We ran DFT (r2SCAN) on Ni₂TaLaSi₂ (P6̄m2, #187) and found that its bulk modulus is 141 GPa.